Simulation summary

Crystal; Symmetry; System; Functional; Share of the lattice thermal conductivity that is tunnelling between modes at 300 K by the Boltzmann equation in a learned potential [%]; Share of the heat-carrying phonons' scattering that is by four-phonon collisions at 300 K by the Boltzmann equation in a learned potential [%]; Free path beyond which half of the heat is carried at 300 K by the Boltzmann equation in a learned potential [nm]; Lattice thermal conductivity along a at 300 K by the Boltzmann equation in a learned potential [W/(m K)]; Lattice thermal conductivity along b at 300 K by the Boltzmann equation in a learned potential [W/(m K)]; Lattice thermal conductivity along c at 300 K by the Boltzmann equation in a learned potential [W/(m K)]
Ru-Al compound RuAl3; P4_2/mnm; temperature: 300; Boltzmann equation in PET-MAD, on a structure that the potential relaxed and DFT didn't; 5.74; 9.3; 41.2; 4.92; 4.92; 3.84
chalcopyrite BeSnP2; -; temperature: 300; Boltzmann equation in PET-MAD, on a structure that the potential relaxed and DFT didn't; 0.32; 7.9; 372.8; 33.88; 33.88; 30.70
thorium ruthenium phosphide (ThRu2P2); Pnma; temperature: 300; Boltzmann equation in PET-OMat, on a structure that the potential relaxed and DFT didn't; 1.44; 2.5; 87.8; 8.57; 10.39; 7.18
dysprosium oxide (Dy2O3); P-3m1; temperature: 300; Boltzmann equation in PET-OMat, on a structure that the potential relaxed and DFT didn't; 7.00; 14.0; 8.7; 4.20; 4.20; 4.16
ZnAl2SiAs4; I-42m; temperature: 300; Boltzmann equation in PET-MAD, on a structure that the potential relaxed and DFT didn't; 0.29; 10.6; 311.1; 32.98; 32.98; 31.88
indium aluminum oxide (InAlO3); P6_3/mmc; temperature: 300; Boltzmann equation in PET-MAD, on a structure that the potential relaxed and DFT didn't; 1.32; 2.9; 88.1; 31.59; 31.59; 23.47
potassium magnesium chloride (K2MgCl4); Pnma; temperature: 300; Boltzmann equation in PET-MAD, on a structure that the potential relaxed and DFT didn't; 32.25; 19.4; 6.6; 0.54; 0.71; 1.05
RbSbAs; C2/m; temperature: 300; Boltzmann equation in PET-MAD, on a structure that the potential relaxed and DFT didn't; 6.00; 19.0; 8.5; 0.63; 1.99; 0.68
CsBaSb; Pnma; temperature: 300; Boltzmann equation in PET-MAD, on a structure that the potential relaxed and DFT didn't; 7.00; 11.0; 16.9; 0.79; 1.45; 1.02
La3CI6; P-1; temperature: 300; Boltzmann equation in PET-MAD, on a structure that the potential relaxed and DFT didn't; 24.14; 18.4; 14.4; 0.25; 0.22; 0.23
YOF; P4/n; temperature: 300; Boltzmann equation in PET-MAD, on a structure that the potential relaxed and DFT didn't; 14.85; 4.8; 28.3; 3.87; 3.87; 5.33
aluminum niobium oxide (AlNb3O6); P6_322; temperature: 300; Boltzmann equation in PET-MAD, on a structure that the potential relaxed and DFT didn't; 1.74; 1.6; 51.3; 26.60; 26.60; 12.92
Cu3TaSe4; P-43m; temperature: 300; Boltzmann equation in PET-MAD, on a structure that the potential relaxed and DFT didn't; 2.00; 15.0; 193.8; 5.89; 5.89; 5.89
copper tantalum telluride (Cu3TaTe4); P-43m; temperature: 300; Boltzmann equation in PET-MAD, on a structure that the potential relaxed and DFT didn't; 1.03; 16.6; 122.7; 5.78; 5.78; 5.78
BPO4; I-4; temperature: 300; Boltzmann equation in PET-MAD, on a structure that the potential relaxed and DFT didn't; 0.50; 9.8; 41.4; 47.10; 47.10; 39.59
CuAu2VTe4; P-42m; temperature: 300; Boltzmann equation in PET-MAD, on a structure that the potential relaxed and DFT didn't; 1.40; 18.8; 168.3; 2.61; 2.61; 2.90